DFT results

Within ωB97M-V//r²SCAN+rVV10, the reaction O-SiMe3* + SiCl4 → O-SiCl3* + SiMe3Cl (inhibitor's displacement; following O-H* + SiMe3(NMe2) → O-SiMe3* + HNMe2; the grafted Si is bonded to one O of the surface) on α-cristobalite SiO2(101) terminated by 4.9 non-geminal single silanol groups per nm² (1.63 nm² supercell) (remark: not checked against measurements) is found to have an E_ads before reaction (negative = bound) of -0.48 eV, a ΔE_rxn from the separated reactants to the separated products of -0.17 eV, an E(adsorbed products) − E(separated reactants), before desorption of -0.65 eV and an E_des (product) of 0.49 eV.
Within r²SCAN+rVV10, the reaction B2H6(g) → BH3* + BH3(g) (dissociative adsorption) at the two atoms of one dimer (bare Si and bare Si) on otherwise Cl-terminated Si(001)-(2×1) (2.36 nm² supercell) (remark: not checked against measurements) is found to have an E_ads before reaction (negative = bound) of -0.46 eV and a ΔE_rxn from the separated reactants to the separated products of -0.16 eV.